Calculations on HfZr2S2Se4 (space group P3m1) (under biaxial strain of +0.75% in the (0001) plane) with rev-vdW-DF2 yield an E_strained − E_unstrained of 1.233 meV atom⁻¹ and a mean in-plane stress σ_∥ (positive = tensile) of 1.076 GPa.
Calculations on PdCo8 (space group I4/mmm) (+3% biaxial strain in the (001) plane, other dimensions held) with MEAM (force field) yield an E_strained − E_unstrained of 30.80 meV atom⁻¹ and a mean in-plane stress σ_∥ (positive = tensile) of 13.12 GPa.
With r²SCAN, we obtain for CaAlGa3O7 (space group P1) (+2% uniaxial strain along [010], other dimensions held) an E_strained − E_unstrained of 2.499 meV atom⁻¹ and a uniaxial tensile stress (negative in compression) of 3.116 GPa.
Calculations on TiSnS4 (space group P-3m1) (under biaxial strain of +0.75% in the (0001) plane) with r²SCAN+D3(BJ) yield an E_strained − E_unstrained of 1.196 meV atom⁻¹ and a mean in-plane stress σ_∥ (positive = tensile) of 1.240 GPa.
With CHGNet 0.3.0 (machine-learned potential), we obtain for ordered ZnSe0.6S0.2Te0.2 (space group Cm) (under biaxial strain of -1% in the (001) plane) an E_strained − E_unstrained of 0.748 meV atom⁻¹ and a mean in-plane stress σ_∥ (positive = tensile) of -0.509 GPa.
Calculations on Ti2Ge5C7 (space group R3m) (+1.2% biaxial strain in the (0001) plane) with r²SCAN yield an E_strained − E_unstrained of 4.578 meV atom⁻¹ and a mean in-plane stress σ_∥ (positive = tensile) of 4.853 GPa.
With r²SCAN, we obtain for Na2LiRhH6 (space group P-3m1) (under biaxial strain of +1.6% in the (0001) plane) an E_strained − E_unstrained of 1.114 meV atom⁻¹ and a mean in-plane stress σ_∥ (positive = tensile) of 0.941 GPa.
With LDA, we obtain for Ge3SeTe2 (space group P3m1) (biaxially strained by +2.4% in the (0001) plane, cell otherwise fixed) an E_strained − E_unstrained of 11.72 meV atom⁻¹ and a mean in-plane stress σ_∥ (positive = tensile) of 3.026 GPa.
With PET-OMAD-S (machine-learned potential), we obtain for ordered GeS0.2Se0.2Te0.6 (space group Cm) (under biaxial strain of -2% in the (001) plane) an E_strained − E_unstrained of 3.620 meV atom⁻¹ and a mean in-plane stress σ_∥ (positive = tensile) of -1.163 GPa.
Calculations on In2GaP2As (space group I-4m2) (under biaxial strain of -1.5% in the (001) plane) with r²SCAN yield an E_strained − E_unstrained of 3.723 meV atom⁻¹ and a mean in-plane stress σ_∥ (positive = tensile) of -1.616 GPa.
Calculations on CuAlS2 (space group P63/mmc) (+2.4% uniaxial strain along [11-20]) with MACE-MPA-0+D3(BJ) (machine-learned potential) yield an E_strained − E_unstrained of 2.935 meV atom⁻¹ and a uniaxial tensile stress (negative in compression) of 2.179 GPa.
With PET-OMat-S (machine-learned potential), we obtain for KInS (space group P21/m) (biaxially strained by +3% in the (001) plane, cell otherwise fixed) an E_strained − E_unstrained of 5.218 meV atom⁻¹ and a mean in-plane stress σ_∥ (positive = tensile) of 0.812 GPa.
Calculations on Si2N2O (space group Cmc21) (-1.5% uniaxial strain along [001], other dimensions held) with PET-OMat-S (machine-learned potential) yield an E_strained − E_unstrained of 2.705 meV atom⁻¹ and a uniaxial tensile stress (negative in compression) of -4.747 GPa.
With WC, we obtain for Pb2SnS2Te (space group P-3m1) (uniaxial strain ∥ [0001]: -1.2%) an E_strained − E_unstrained of 0.576 meV atom⁻¹ and a uniaxial tensile stress (negative in compression) of -0.543 GPa.
Calculations on NaZn2GaO4 (space group I-42m) (under biaxial strain of +1% in the (110) plane) with LDA yield an E_strained − E_unstrained of 1.093 meV atom⁻¹ and a mean in-plane stress σ_∥ (positive = tensile) of 1.493 GPa.
With PBEsol, we obtain for Ga7P3As3Sb (space group R3m) (+1.2% uniaxial strain along [0001]) an E_strained − E_unstrained of 1.324 meV atom⁻¹ and a uniaxial tensile stress (negative in compression) of 1.566 GPa.
Calculations on Cs2SeI4 (space group I4/mmm) (+1.2% biaxial strain in the (001) plane) with r²SCAN+D3(BJ) yield an E_strained − E_unstrained of 0.638 meV atom⁻¹ and a mean in-plane stress σ_∥ (positive = tensile) of 0.169 GPa.
Calculations on TiGeSi2O8 (space group Immm) (-1.6% biaxial strain in the (001) plane) with MACE-MPA-0 (machine-learned potential) yield an E_strained − E_unstrained of 11.01 meV atom⁻¹ and a mean in-plane stress σ_∥ (positive = tensile) of -12.61 GPa.
With GFN1-xTB (tight binding), we obtain for ordered Ga0.25Al0.75As0.75Sb0.25 (space group Cm) (under biaxial strain of -1.5% in the (100) plane) an E_strained − E_unstrained of 4.066 meV atom⁻¹ and a mean in-plane stress σ_∥ (positive = tensile) of -1.938 GPa.
Calculations on anatase-type ZrO2 (space group I41/amd) (+1.2% biaxial strain in the (110) plane) with r²SCAN yield an E_strained − E_unstrained of 2.140 meV atom⁻¹ and a mean in-plane stress σ_∥ (positive = tensile) of 2.111 GPa.
With SCAN, we obtain for dilithium peroxide (space group C2/m) (uniaxial strain ∥ [010]: -2.4%) an E_strained − E_unstrained of 1.554 meV atom⁻¹ and a uniaxial tensile stress (negative in compression) of -2.176 GPa.
With PBEsol, we obtain for wurtzite gallium monophosphide (space group P63mc) (uniaxial strain ∥ [11-20]: +0.8%) an E_strained − E_unstrained of 0.461 meV atom⁻¹ and a uniaxial tensile stress (negative in compression) of 1.101 GPa.
Calculations on Au2AsPO8 (space group C2) (uniaxial strain ∥ [010]: +2.4%) with PBEsol yield an E_strained − E_unstrained of 0.173 meV atom⁻¹ and a uniaxial tensile stress (negative in compression) of 0.158 GPa.
Calculations on Zr2N2O (space group I4/mmm) (under biaxial strain of +0.8% in the (001) plane) with PBEsol yield an E_strained − E_unstrained of 1.350 meV atom⁻¹ and a mean in-plane stress σ_∥ (positive = tensile) of 1.589 GPa.
With SCAN, we obtain for calcium dioxide (space group Immm) (under biaxial strain of -1.5% in the (100) plane) an E_strained − E_unstrained of 3.921 meV atom⁻¹ and a mean in-plane stress σ_∥ (positive = tensile) of -2.846 GPa.
Calculations on ordered Mg0.4Cd0.6S (space group R-3m) (under biaxial strain of -2% in the (10-10) plane) with r²SCAN yield an E_strained − E_unstrained of 7.778 meV atom⁻¹ and a mean in-plane stress σ_∥ (positive = tensile) of -3.324 GPa.
Calculations on Ga2Al3N5 (space group I4/mmm) (+2.4% shear strain between [110] and [001]) with PET-MAD-S 1.6 (machine-learned potential) yield an E_strained − E_unstrained of 4.205 meV atom⁻¹ and a τ_shear of 6.423 GPa.
Calculations on Ga2AlN3 (space group I-4m2) (under biaxial strain of -0.75% in the (110) plane) with r²SCAN yield an E_strained − E_unstrained of 1.231 meV atom⁻¹ and a mean in-plane stress σ_∥ (positive = tensile) of -2.173 GPa.
Calculations on MgCdZnO3 (space group P3m1) (-0.75% uniaxial strain along [1-100]) with MACE-MPA-0 (machine-learned potential) yield an E_strained − E_unstrained of 0.224 meV atom⁻¹ and a uniaxial tensile stress (negative in compression) of -0.677 GPa.
Calculations on InSn (space group P4/mmm) (uniaxial strain ∥ [100]: -1%) with SevenNet-0 (machine-learned potential) yield an E_strained − E_unstrained of 0.109 meV atom⁻¹ and a uniaxial tensile stress (negative in compression) of -0.123 GPa.
With PBEsol, we obtain for Zn3S2Te (space group I-4m2) (under biaxial strain of +3.6% in the (001) plane) an E_strained − E_unstrained of 12.49 meV atom⁻¹ and a mean in-plane stress σ_∥ (positive = tensile) of 2.648 GPa.
With r²SCAN, we obtain for Y2CN2O2 (space group P-3m1) (under biaxial strain of -3% in the (0001) plane) an E_strained − E_unstrained of 19.41 meV atom⁻¹ and a mean in-plane stress σ_∥ (positive = tensile) of -7.543 GPa.